Ti5Si3 (space group P63/mcm), He trapped at a vacancy of Ti, the lowest of the inequivalent Ti sites, He next to 8 Ti and 6 Si, including the vacancy's formation, He taken from He gas, removed Ti referred to the pure element by r²SCAN (remark: not checked against measurements) => solution energy E_sol excluding zero-point energy 4.29 eV, heat of solution with zero-point correction 4.38 eV